[ωB97X-D3(BJ)] gaseous Nb(vinyl)Cl4⁺, doublet, rearranged, cation of: tetrachloro(vinyl)niobium: Hirshfeld charge q(Nb) = 0.73 e, lowest Hirshfeld (stockholder) charge at any one chlorine centre = -0.07 e, most positive Cl net atomic charge by Hirshfeld partitioning = 0.20 e, Hirshfeld Nα − Nβ for the Nb atom = 0.58, lowest Hirshfeld spin population among the chlorine atoms = 0.04, max. Hirshfeld spin on any one Cl atom = 0.10
[ωB97X-D3(BJ)] gaseous NbFCl2⁻, quartet, anion of: dichlorofluoroniobium: Hirshfeld charge q(Nb) = 0.23 e, Hirshfeld charge q(F) = -0.38 e, partial charge per Cl atom (Hirshfeld) = -0.43 e, Hirshfeld Nα − Nβ for the Nb atom = 2.73, Hirshfeld Nα − Nβ for the F atom = 0.07, Hirshfeld spin on each Cl = 0.10
[ωB97X-D3(BJ)] gaseous NbO2Cl⁻, doublet, anion of: chlorodioxoniobium: Hirshfeld charge q(Nb) = 0.49 e, partial charge per O atom (Hirshfeld) = -0.55 e, Hirshfeld charge q(Cl) = -0.39 e, Hirshfeld Nα − Nβ for the Nb atom = 0.96, Hirshfeld spin on each O = 0.01, Hirshfeld Nα − Nβ for the Cl atom = 0.02
[ωB97X-D3(BJ)] gaseous Nb(OMe), name: methoxoniobium: Hirshfeld charge q(Nb) = 0.23 e, net Hirshfeld charge on the methoxide ligand = -0.24 e, Hirshfeld Nα − Nβ for the Nb atom = 3.91, Hirshfeld spin pop. on OMe = 0.09
[ωB97X-D3(BJ)] gaseous NbO(OMe)⁻, quartet, anion of: methoxooxoniobium (remark: a ground state's spin is unsure): Hirshfeld charge q(Nb) = -0.01 e, Hirshfeld charge of the monatomic O ligand on the Nb center = -0.58 e, net Hirshfeld charge on the methoxide ligand = -0.41 e, Hirshfeld Nα − Nβ for the Nb atom = 2.94, spin population (Hirshfeld) of the terminal oxygen attached to the central niobium = 0.00, Hirshfeld spin pop. on OMe = 0.07
[ωB97X-D3(BJ)] gaseous NbO(NH2)3, name: triamidooxoniobium (remark: a structure keeps a stray imaginary mode): Hirshfeld charge q(Nb) = 0.90 e, Hirshfeld charge q(O) = -0.41 e, net Hirshfeld charge per NH₂ group = -0.16 e
[ωB97X-D3(BJ)] gaseous NbO(OH)2⁻, singlet, anion of: dihydroxooxoniobium: Hirshfeld charge q(Nb) = 0.21 e, Hirshfeld charge of the monatomic O ligand on the Nb center = -0.55 e, net charge of each hydroxo group from Hirshfeld population analysis = -0.33 e
[ωB97X-D3(BJ)] gaseous Nb(NH2)⁻, quartet, anion of: amidoniobium: Hirshfeld charge q(Nb) = -0.67 e, Hirshfeld charge on the NH2 ligand = -0.33 e, Hirshfeld Nα − Nβ for the Nb atom = 2.94, Hirshfeld spin population ρs(amido) = 0.06